First-principles data

## amorphous SiO2 functionalized with 4.1 Si-CH3 groups per square nanometer, reaction BuSH → SBu* + H* (by S-H scission, opening one of the surface's Si-O bonds; BuSH = butanethiol), lateral cell area 1.45 nm², under 10 Pa of gas
transition-state theory on optB88-vdW//r2SCAN+rVV10 results
remark: r2SCAN+rVV10 missed its lab check on sticking probabilities; may include the release of crowding strain; one patch of a glass that a learned potential made; the slab may have a lower form
kB T² d ln k/dT for the reaction from the adsorbed state at 250 °C: 1.22 eV
log10 of the first-order rate constant for reaction of the adsorbed species, in s⁻¹, at 250 °C: -0.1
log10 of the rate constant of the reverse reaction in s⁻¹ at 250 °C: 7.1
log10 of the forward rate per site in s⁻¹ at 250 °C, ignoring the reverse reaction: -5.9